Calculated properties

compound, symmetry, system, functional, remark, result
PdIn2, Fm-3m, -, PBEsol, -, softest optical mode frequency at q = 0 (negative if unstable) 130.9 cm^-1
ScIn2AlN4, Amm2, "neutral In interstitial, 32-atom cell, from the pure elements", LDA, doubtful: it includes the strain energy of another functional's geometry, formation enthalpy 4.67 eV
Be6NiZn(11-20), R-3m, 3.7 Å thick, SG4, doubtful: it includes the strain energy of another functional's geometry, γ_surf 1.92 J/m^2
Sc4RhPd2Ga, R-3m, "substitutional Ag on the Pd site, 1 out of 8", r2SCAN, -, lattice constant a 4.661 Å; cell parameter along the c axis 22.87 Å; ⟨d⟩ from the doped site to its 14 NNs 3.065 Å; atomic volume change ΔΩ/Ω0 0.657 %